DFT results

GaTe, neutral Ga-on-Te antisite in a sheet, 36-atom cell; r2SCAN meta-GGA; theoretical largest energy gap near the Fermi level: 0.967 eV; theoretical HOMO-LUMO energy gap ΔE_HL: 0.000 eV
monoclinic W4Se5S3 [Cm, #8], As(Se) (site 3 of 5), sublattice concentration 1/10; r²SCAN+rVV10; theoretical largest energy gap near the Fermi level: 0.808 eV; theoretical HOMO-LUMO energy gap ΔE_HL: 0.000 eV
YSc5N6 [P2/m], neutral N vacancy (site 2 of 4), 24-atom cell; PW91; theoretical largest energy gap near the Fermi level: 0.385 eV; theoretical HOMO-LUMO energy gap ΔE_HL: 0.000 eV
orthorhombic W3MoSe4Te4 [Pmm2, #25], Bi(Te) (next to 1 Mo and 2 W), sublattice concentration 1/8; LAK; theoretical largest energy gap near the Fermi level: 0.761 eV; theoretical HOMO-LUMO energy gap ΔE_HL: 0.000 eV
rhombohedral Zn2SSe [R3m, #160]; mBJ; theoretical largest energy gap near the Fermi level: 2.925 eV; theoretical HOMO-LUMO energy gap ΔE_HL: 2.925 eV
orthorhombic Ga5AlP6 [C222, #21]; WC; theoretical largest energy gap near the Fermi level: 1.489 eV; theoretical HOMO-LUMO energy gap ΔE_HL: 1.489 eV
rutile tin(IV) oxide, neutral Li(i), cell size N_atoms = 24; GGA-PBE; theoretical largest energy gap near the Fermi level: 1.070 eV; theoretical HOMO-LUMO energy gap ΔE_HL: 0.000 eV [lab value: undoped SnO2 (rutile, P42/mnm): band gap 3.7 eV (0 K)]
Cd2SSe [P3m1], Cu substituting for Cd (next to 1 S and 3 Se), 1 in 18; GGA-PBEsol; theoretical largest energy gap near the Fermi level: 0.478 eV; theoretical HOMO-LUMO energy gap ΔE_HL: 0.000 eV